First-principles data

Q: What does r2SCAN+rVV10 give for Sc2La2Sb2P (I4/mmm)?
A: The minimum scandium–phosphorus bond distance d_min is 2.41 Å, the minimum lanthanum–phosphorus bond distance d_min is 2.84 Å and the minimum scandium–antimony bond distance d_min is 3.22 Å.

Task: estimate the r2SCAN+rVV10 result for C24H32CuN4O6 (P-1).
Answer: minimum hydrogen–oxygen bond distance d_min 0.98 Å, minimum nitrogen–hydrogen bond distance d_min 1.04 Å, minimum hydrogen–carbon bond distance d_min 1.08 Å, minimum carbon–oxygen bond distance d_min 1.25 Å, minimum nitrogen–carbon bond distance d_min 1.32 Å and minimum nitrogen–copper bond distance d_min 1.96 Å

Q: What does r²SCAN give for Fe2Y3Ge3 (Cmcm)?
A: The minimum iron–germanium bond distance d_min is 2.44 Å and the minimum yttrium–germanium bond distance d_min is 2.95 Å.

Q: What does r2SCAN+rVV10 give for SrCs2H2F2 (I4/mmm)?
A: The minimum strontium–hydrogen bond distance d_min is 2.35 Å, the minimum strontium–fluorine bond distance d_min is 2.38 Å and the minimum cesium–fluorine bond distance d_min is 2.85 Å.

Task: estimate the r2SCAN+rVV10 result for Sn2CuLiCl6 (R3).
Answer: minimum copper–chlorine bond distance d_min 2.24 Å, minimum lithium–chlorine bond distance d_min 2.44 Å and minimum tin–chlorine bond distance d_min 2.62 Å

Q: What does r2SCAN+rVV10 give for NpTl2RbCl6 (R3)?
A: The minimum neptunium–chlorine bond distance d_min is 2.73 Å, the minimum thallium–chlorine bond distance d_min is 3.13 Å and the minimum rubidium–chlorine bond distance d_min is 3.15 Å.

Q: What does r2SCAN+rVV10 give for In5BrCl4 (I4/m)?
A: The minimum indium–chlorine bond distance d_min is 2.82 Å and the minimum indium–bromine bond distance d_min is 3.11 Å.

Task: estimate the r²SCAN result for Ga2NiTb (Cmcm).
Answer: minimum nickel–gallium bond distance d_min 2.46 Å and minimum terbium–nickel bond distance d_min 2.86 Å

Q: What does r2SCAN+U give for Sr2ScMoO6 (C2/m)?
A: The minimum molybdenum–oxygen bond distance d_min is 1.90 Å, the minimum scandium–oxygen bond distance d_min is 2.08 Å and the minimum strontium–oxygen bond distance d_min is 2.55 Å.

Q: What does r²SCAN give for Fe4Hf4Ge7 (I4/mmm)?
A: The minimum iron–germanium bond distance d_min is 2.46 Å, the closest Ge–Ge contact distance is 2.50 Å and the minimum hafnium–germanium bond distance d_min is 2.71 Å.

Task: estimate the r²SCAN result for OsRbCs2O4 (C2).
Answer: minimum osmium–oxygen bond distance d_min 1.79 Å, minimum rubidium–oxygen bond distance d_min 2.89 Å and minimum cesium–oxygen bond distance d_min 2.95 Å

Task: estimate the r2SCAN+rVV10 result for Bi5TiY3 (P63/mcm).
Answer: minimum titanium–bismuth bond distance d_min 2.91 Å, closest Bi–Bi contact distance 3.16 Å and minimum yttrium–bismuth bond distance d_min 3.18 Å

Task: estimate the r²SCAN result for RhAlO2 (P63/mmc).
Answer: minimum aluminum–oxygen bond distance d_min 1.88 Å and minimum rhodium–oxygen bond distance d_min 2.04 Å

Q: What does r2SCAN+U give for Co2MgSbO6 (R3)?
A: The minimum cobalt–oxygen bond distance d_min is 1.94 Å, the minimum antimony–oxygen bond distance d_min is 1.98 Å and the minimum magnesium–oxygen bond distance d_min is 2.03 Å.

Q: What does r²SCAN give for Ir2NbTaY (I-4m2)?
A: The minimum niobium–iridium bond distance d_min is 2.57 Å, the minimum tantalum–iridium bond distance d_min is 2.57 Å and the minimum yttrium–iridium bond distance d_min is 3.38 Å.

Q: What does r2SCAN+rVV10 give for ScTm2Rb3Te6 (C2/m)?
A: The minimum scandium–tellurium bond distance d_min is 2.97 Å, the minimum thulium–tellurium bond distance d_min is 3.05 Å and the minimum rubidium–tellurium bond distance d_min is 3.58 Å.

Task: estimate the r2SCAN+rVV10 result for RbF·2H2O (Pmc21).
Answer: minimum oxygen–hydrogen bond distance d_min 0.98 Å, minimum hydrogen–fluorine bond distance d_min 1.69 Å and minimum rubidium–oxygen bond distance d_min 2.83 Å

Q: What does r2SCAN+U give for Mn3FeCr2(PO4)6 (P1)?
A: The minimum phosphorus–oxygen bond distance d_min is 1.49 Å, the minimum manganese–oxygen bond distance d_min is 1.86 Å, the minimum iron–oxygen bond distance d_min is 1.87 Å and the minimum chromium–oxygen bond distance d_min is 1.98 Å.

Q: What does r2SCAN+U+rVV10 give for MoRb2Br2F4 (I4/mmm)?
A: The minimum molybdenum–fluorine bond distance d_min is 1.94 Å, the minimum molybdenum–bromine bond distance d_min is 2.61 Å and the minimum rubidium–fluorine bond distance d_min is 2.79 Å.

Task: estimate the r²SCAN result for Chevrel phase Mo6YbSe8.
Answer: minimum molybdenum–selenium bond distance d_min 2.52 Å and minimum ytterbium–selenium bond distance d_min 2.82 Å

Q: What does r²SCAN give for K2CaSi2O8C (P6322)?
A: The minimum carbon–oxygen bond distance d_min is 1.28 Å, the minimum silicon–oxygen bond distance d_min is 1.58 Å, the minimum calcium–oxygen bond distance d_min is 2.30 Å and the minimum potassium–oxygen bond distance d_min is 2.70 Å.

Task: estimate the r2SCAN+rVV10 result for C8H9ClN4O (P-1).
Answer: minimum hydrogen–nitrogen bond distance d_min 1.01 Å, minimum carbon–hydrogen bond distance d_min 1.08 Å, minimum carbon–nitrogen bond distance d_min 1.30 Å, minimum carbon–oxygen bond distance d_min 1.36 Å, closest C–C contact distance 1.37 Å and minimum hydrogen–chlorine bond distance d_min 2.01 Å

Task: estimate the r2SCAN+rVV10 result for La5P4Te (Immm).
Answer: minimum lanthanum–phosphorus bond distance d_min 2.93 Å and minimum lanthanum–tellurium bond distance d_min 3.08 Å

Q: What does r2SCAN+rVV10 give for Cs3Pd2Cl7 (I4/mmm)?
A: The minimum palladium–chlorine bond distance d_min is 2.49 Å and the minimum cesium–chlorine bond distance d_min is 3.46 Å.

Q: What does r²SCAN give for AuRbH2 (I4/mcm)?
A: The minimum gold–hydrogen bond distance d_min is 1.65 Å and the minimum rubidium–hydrogen bond distance d_min is 3.02 Å.

Task: estimate the r²SCAN result for Zr2Mg2C (R-3m).
Answer: minimum zirconium–carbon bond distance d_min 2.29 Å and closest Mg–Mg contact distance 3.23 Å

Q: What does r2SCAN+rVV10 give for Bi3La (I4/mmm)?
A: The closest Bi–Bi contact distance is 3.33 Å and the minimum lanthanum–bismuth bond distance d_min is 3.33 Å.

Q: What does r²SCAN give for LuLiOSe (P4/nmm)?
A: The minimum lutetium–oxygen bond distance d_min is 2.19 Å and the minimum lithium–selenium bond distance d_min is 2.51 Å.

Task: estimate the r²SCAN result for Al2GaNi6 (P-3m1).
Answer: minimum nickel–aluminum bond distance d_min 2.35 Å and minimum nickel–gallium bond distance d_min 2.43 Å

Q: What does r²SCAN give for In2Au4Si (P21/m)?
A: The minimum gold–silicon bond distance d_min is 2.39 Å and the minimum gold–indium bond distance d_min is 2.78 Å.

Task: estimate the r²SCAN result for Th3P2N2 (R-3m).
Answer: minimum thorium–nitrogen bond distance d_min 2.36 Å and minimum thorium–phosphorus bond distance d_min 2.88 Å

Task: estimate the r2SCAN+rVV10 result for Sc2SmTl3Te6 (C2/m).
Answer: minimum scandium–tellurium bond distance d_min 2.95 Å, minimum samarium–tellurium bond distance d_min 3.10 Å and minimum thallium–tellurium bond distance d_min 3.35 Å